Calculated properties

crystal & case & theory & remark & enthalpy at 298 K relative to the separated reactants [kJ/mol] \\
\hline
product-complex minimum on the gas-phase potential energy surface for the protolysis ZrF4 + HCl → ZrClF3 + HF & in the singlet electronic state & PBE0-D3(BJ)//ωB97X-D3(BJ) & not checked against measurements & -12.5 \\
the product complex of the gas-phase ligand exchange MoOCl4 + Al(C2H5)3 → MoO(C2H5)Cl3 + Al(C2H5)2Cl & singlet & ωB97M-V//ωB97X-D3(BJ) & not checked against measurements & -197.7 \\
the reactant complex of the gas-phase reaction MoO2Br2 + Si(OSiH3)3 → MoOBr2 + Si(O)(OSiH3)3 & doublet; second reactant: a molecular model of an E′ centre, which is a threefold Si with an unpaired electron; surface modeled: silica & PBE0-D3(BJ)//ωB97X-D3(BJ) & not checked against measurements & -29.3 \\
reactant complex of the gas-phase abstraction Rh(acac)(cod) + H → Rh(cyclo[CH2CH2CHCHCH2CHCHCH])(acac) + H2 & doublet; acac: acetylacetonate, cod: 1,5-cyclooctadiene & PBE0-D3(BJ)//ωB97X-D3(BJ) & not checked against measurements & -89.7 \\
intermediate complex in the gas-phase insertion reaction of RhCl(CO)2 with SiH2 forming Rh(SiH2Cl)(CO)2 & off-pathway species, S = 0, with both reactant-side and product-side bonds & PBE0-D3(BJ)//ωB97X-D3(BJ) & not checked against measurements & -234.7 \\
the reactant complex of the gas-phase reaction MoOF4 + Si(NH2)(OSiH3)3 → MoO(NH2)F3 + SiF(OSiH3)3 & singlet; second reactant: a molecular model of an amino group on oxide; surface modeled: silicon oxynitride & PBE0-D3(BJ)//ωB97X-D3(BJ) & not checked against measurements & -85.4 \\
intermediate complex in the ligand exchange TiCl4 + Al(CH3)3 → Ti(CH3)Cl3 + Al(CH3)2Cl in the gas phase & singlet, with both the reactant and the product bonds & r2SCAN-D4//ωB97X-D3(BJ) & not checked against measurements & -31.5 \\
intermediate species formed as MoO2I2 and N2H4 undergo gas-phase protonolysis to MoO2(NH2NH)I and HI & singlet, of the bonds that change in the reaction only the original H-N and the new Mo-N are present & PW6B95-D3(BJ)//ωB97X-D3(BJ) & not checked against measurements & 3.7 \\
gas-phase adduct of Ru(CO)4 with HI preceding oxidative addition to form RuHI(CO)4 & in the singlet electronic state & ωB97M-V//ωB97X-D3(BJ) & not checked against measurements & -52.2 \\
reactant complex of the gas-phase reaction Hf(N(CH3)2)3Cp + HOSiH2OSiH2OH → Hf(OSiH2OSiH2OH)(N(CH3)2)3 + CpH & singlet; path: proton relay through the neighboring OH; second reactant: a molecular model of a pair of neighbouring silanols; surface modeled: silica & PBE0-D3(BJ)//ωB97X-D3(BJ) & not checked against measurements & -77.1 \\
prereaction complex for the ligand exchange MoCl5(g) + Al(CH3)3(g) → Mo(CH3)Cl4(g) + Al(CH3)2Cl(g) & S = 1/2 & ωB97M-V//ωB97X-D3(BJ) & not checked against measurements & -33.4 \\
the reactant complex of the gas-phase reaction Al(CH3CH(CH3)O)(CH3)2 + Si(OCH3)(OSiH3)3 → Al(CH3CH(CH3)O)(CH3O)(CH3) + Si(CH3)(OSiH3)3 & singlet; second reactant: a molecular model of a methoxy group; surface modeled: silica & PW6B95-D3(BJ)//ωB97X-D3(BJ) & not checked against measurements & -108.9 \\
post-reaction complex for the gas-phase ligand metathesis HfF4 + SiH2Cl2 → HfClF3 + SiH2ClF & in the singlet electronic state & ωB97M-V//ωB97X-D3(BJ) & not checked against measurements & -59.5 \\
an intermediate of the gas-phase silylation Rh(acac)(cod) + Si2H6 → Rh(SiH3)(cod) + SiH3OC(CH3)(CHC(CH3)(O)) & singlet, whose only reacting bonds are the old Rh-O and the new Rh-Si; acac: acetylacetonate, cod: 1,5-cyclooctadiene & ωB97M-V//ωB97X-D3(BJ) & not checked against measurements & -43.4 \\
pre-reaction complex for Mo(CO)5 + B(OH)(OSiH3)2 → MoH(OB(OSiH3)2)(CO)5 in the gas phase & singlet; second reactant: a molecular model of boron's hydroxyl; surface modeled: silica & r2SCAN-D4//ωB97X-D3(BJ) & not checked against measurements & -74.2 \\
an intermediate of the gas-phase ligand exchange YCl3 + BH3 → YHCl2 + BH2Cl & singlet, with both the old and the new bonds & PW6B95-D3(BJ)//ωB97X-D3(BJ) & not checked against measurements & -125.6 \\